DFT results

PW91 predicts that monoclinic AlBN$_2$ [No. 8] (remark: doubtful) has a hole effective mass m$_h$* harmonically averaged over directions of 0.961 m_e.

GGA-PBEsol predicts that rhombohedral S$_3$Se$_2$Zn$_5$ [No. 160] (+4.5% [0001]/[1-100] shear strain) has a hole effective mass m$_h$* harmonically averaged over directions of 0.329 m_e, a strain energy per atom of 3.474 meV per atom and a τ$_{shear}$ of 1.208 GPa.

GGA-PBEsol predicts that LaYSc2O6 [P4/mmm] has a hole effective mass m$_h$* harmonically averaged over directions of 0.693 m_e.

vdW-DF-cx predicts that rhombohedral Al$_2$LaO$_6$Y [No. 155] (remark: doubtful) has a hole effective mass m$_h$* harmonically averaged over directions of 1.003 m_e.